Computed values

Calculations on a nanosheet of WMoS₄ (biaxial strain ε_∥ = +3%) with DFT-PBEsol yield a calculated electronic band gap of 1.23 eV.